When Ba2CdBr6 (P2_1/c, monoclinic) is calculated with r²SCAN+rVV10, the ΔHf is -2.04 eV/atom.
We ran r2SCAN on PtCuAg (I4mm, tetragonal) and found that its volume-normalised absorption cross-section of a small spherical particle in water over 400–700 nm is 20 μm²/μm³ and its volume-normalised absorption cross-section of a small spherical particle in water over 700–1350 nm is 5.4 μm²/μm³.
We ran r²SCAN+rVV10 on Tl3Sc2PaTe6 (C2/m, monoclinic) and found that its density of states at the Fermi level with spin-orbit coupling is 0.41 per eV per atom.
When Mg4RuGa5 (I4mm, tetragonal) is calculated with r2SCAN, the reflectivity (450 nm) is 67 %, the reflectivity (550 nm) is 67 %, the reflectivity (633 nm) is 65 % and the reflectivity (650 nm) is 66 %.
We ran HSE06 on Bi2SeCl2 (C2/m, monoclinic) and found that its calculated E_gap is 1.14 eV.
When TlCrOsO6 (P312, trigonal) is calculated with r2SCAN, the nearest-neighbour bond length d(Os–O) is 1.92 angstrom, the nearest-neighbour bond length d(Cr–O) is 1.94 angstrom and the nearest-neighbour bond length d(Tl–O) is 2.31 angstrom.
We ran r²SCAN+rVV10 on Na4MgSi2Te6 (C2, monoclinic) and found that its C46 is 3.6 GPa.
We ran r²SCAN+rVV10 on C12H8CoN8 (P-1) and found that its C24 is 2.0 GPa, its C25 is 1.2 GPa, its C26 is 3.6 GPa, its C34 is 6.7 GPa, its C35 is -0.7 GPa and its C36 is 4.3 GPa.
We ran r²SCAN+rVV10 on TlNpSn2Cl8 (P-1) and found that its energy above the convex hull is 85 meV atom⁻¹, its E_coh per atom is 3.64 eV/atom, its crystallographic density Dx is 4.35 g/cc and its SOC-corrected formation energy is -1.545 eV/atom.
We ran HSE06 on TmTe3 (thulium tritelluride) (Cmcm, orthorhombic) (remark: 4f levels left out) and found that its calculated E_gap is 0.00 eV.
We ran r2SCAN on LaPd2Pt3 (P6/mmm) and found that its N(EF) is 0.74 per eV per atom.
We ran r2SCAN on double perovskite LiLa2ReO6 and found that its C44 is 74.7 GPa, its C55 is 54.1 GPa, its C66 is 50.8 GPa, its C15 is 2.3 GPa, its C25 is -6.3 GPa and its C35 is -4.0 GPa.
When Sr2MnAlSe5 (Cmc21) is calculated with r²SCAN+rVV10, the bulk resistivity times mean free path along the axis where the product is largest is 76.4 ×10⁻¹⁶ Ω m² and the transport spin polarisation is 100 %.
We ran r²SCAN+rVV10 on TlAuUTe3 (P2_1/m, monoclinic) and found that its ΔHf is -0.61 eV/atom.
We ran r2SCAN on Ca2AgGe3 (Fddd) and found that its ΔHf is -0.54 eV/atom.
When Sc3GaO6 (R-3) is calculated with r2SCAN, the Vzz(Sc) is -3.20 ×10²¹ V/m², the EFG asymmetry parameter η at the Sc site is 0.55, the magnitude of the Sc quadrupole coupling constant is 17.0 MHz and the highest Sc NQR frequency is 3.53 MHz.